Formula, Symmetry, System, Method, Remark, a_iso(⁴⁵Sc) [MHz], Anisotropic hyperfine constant b of ⁴⁵Sc (A∥ = a + 2b) [MHz]
wurtzite gallium(III) nitride, -, "Fe_Ga-Sc_Ga, charge 0, spin 5/2, about C1 symmetry, nucleus: Sc with 4 N at 2.05 to 2.07 Å, part of the defect, 3.21 Å from the atom with the most spin", r2SCAN on HSE06 geometries, transition-metal guests' couplings missed their lab check, 4.83, -0.57
HfZrO4, Pc, "Al on Hf's site next to Sc on Hf's site, polar orthorhombic phase, Hf and Zr in alternate (001) planes, charge -1, spin 1/2, about C1 symmetry, nucleus: Sc with 7 O at 2.04 to 2.58 Å, part of the defect, 2.58 Å from the atom with the most spin", DD-PBE0 on HSE06 geometries, transition-metal guests' couplings missed their lab check; this charge is never the stable one, -4.67, 1.16